- ordered Ta₀.₅Nb₀.₅C (P4/mmm, tetragonal), substitutional Hf on the Nb site (Hf_Nb), 1 in 8: SevenNet-l3i5 (machine-learned potential) substitution energy -1.2 eV